At the PBEsol level, Y3GaSe2 in Immm, orthorhombic (at 1.5 GPa) shows a near-Fermi-level density of states (DOS, window half-width ≈ 0.2 eV) of 0.227 states/eV per atom. At the r2SCAN level, Au5Zn in P-62m (-1.5% uniaxial strain along [0001]) shows a volume of 17 A^3/atom. At the PBEsol level, Zn2As2O7 in P-1, triclinic (remark: without LO-TO splitting) shows a top zone-centre optical mode of 941 cm⁻¹. At the HSE06 level, PrCoC2 in Cc shows a highest spin magnetic moment among all atomic sites of 1.986 μB. At the PET-MAD-S 1.6 (machine-learned potential) level, PdTaF6 in Fm-3m shows a min. optical phonon freq. at Γ (imag. as negative) of -47.15 cm⁻¹. According to PBEsol, HfAu4 in I4/mmm, tetragonal has a near-Fermi-level density of states (DOS, window half-width ≈ 0.2 eV) of 0.387 states/eV per atom. At the r2SCAN level, ordered In0.8Al0.2P0.8Sb0.2 in Imm2, orthorhombic shows a bulk modulus K of 67 GPa. At the r2SCAN level, CdI2-type SiS2 (+4.5% shear strain between [0001] and [11-20]) (remark: doubtful) shows a hole conductivity effective mass (directional harmonic mean) of 0.509 mₑ.